Calculated properties

- ordered AlTe$_{0.5}$Se$_{0.25}$S$_{0.25}$ (R3m): rVV10 elastic constant C13 12.64 GPa, elastic constant C33 35.24 GPa, elastic constant C44 9.30 GPa, Poisson's ratio (Hill average) 0.261